Calculations on a neutral Cl vacancy in a sheet of AlOCl (24-atom cell) with HISS (remark: doubtful) yield an ionization energy of 6.76 eV. Calculations on Li$_{2}$B$_{2}$Se$_{3}$S (C2, no. 5) with rMS-RPBEl yield an electron band mass of 0.43 m_e. With r2SCAN, we obtain for Pb substituting for Mg in MgCu5 (F-43m) (1 in 4) a substitutional energy of 1.06 eV. With SevenNet-0 (machine-learned potential), we obtain for the (100) surface of Rh$_{3}$Zr$_{3}$Hf$_{2}$ (Immm, no. 71) (8.5 Å film) a surface energy γ of 1.83 J m⁻².